First-principles data

Calculations on triclinic AuAsI (space group P-1) with r2SCAN+rVV10 yield a ρ of 7.31 g/cc, a ΔE vs. competing phases of 32 meV atom⁻¹ and an atomization energy per atom of 2.84 eV per atom.

Calculations on monoclinic SrCaPbMoO6 (space group Pc) with r²SCAN yield a ρ of 6.15 g/cc, a ΔE vs. competing phases of 43 meV atom⁻¹ and an atomization energy per atom of 5.43 eV per atom.

With r2SCAN+rVV10, we obtain for orthorhombic In2TeS5 (space group Pnma) a ρ of 4.50 g/cc, a ΔE vs. competing phases of 89 meV atom⁻¹ and an atomization energy per atom of 3.27 eV per atom.

Calculations on hexagonal Sc2TaB6 (space group P6/mmm) with r²SCAN yield a ρ of 6.49 g/cc, a ΔE vs. competing phases of -24 meV atom⁻¹, an atomization energy per atom of 6.86 eV per atom and a total DOS at the Fermi energy of 0.17 per eV per atom.

Calculations on hexagonal BaRh3Ge2 (space group P6/mmm) with r²SCAN yield a ρ of 8.94 g/cc, a ΔE vs. competing phases of 6 meV atom⁻¹, an atomization energy per atom of 5.06 eV per atom and a total DOS at the Fermi energy of 0.27 per eV per atom.

With r²SCAN, we obtain for cubic La8BiP6S (space group Fm-3m) a ρ of 5.57 g/cc, a ΔE vs. competing phases of 53 meV atom⁻¹, an atomization energy per atom of 5.38 eV per atom and a total DOS at the Fermi energy of 0.18 per eV per atom.

Calculations on tetragonal Nb2V5Cd7 (space group P4/mmm) with r²SCAN yield a ρ of 8.13 g/cc, a ΔE vs. competing phases of 83 meV atom⁻¹, an atomization energy per atom of 3.07 eV per atom and a total DOS at the Fermi energy of 0.76 per eV per atom.

Calculations on trigonal BaY5P4 (space group P-3m1) with r2SCAN+rVV10 yield a ρ of 4.25 g/cc, a ΔE vs. competing phases of 43 meV atom⁻¹, an atomization energy per atom of 5.29 eV per atom and a total DOS at the Fermi energy of 0.33 per eV per atom.